Calculated properties

formula & case & theory & remark & length of the O–Si bond [Å] & r(O_surf–B_ads) [Å] \\
\hline
amorphous SiO2 with 4.1 OH per nm² & surface O atom (bonded to Si, and to B of the adsorbate; 0.4 Å below the adsorbate-free surface's top heavy atom) beside the adsorbed product of the step O-H* + BCl3 → O-BCl2* + HCl, coverage 0.69 per nm² & r²SCAN+rVV10 & one small patch, and a learned potential made the glass; the surface is metastable, as it has a lower form; the product may have lower forms & 1.63 & 1.33 \\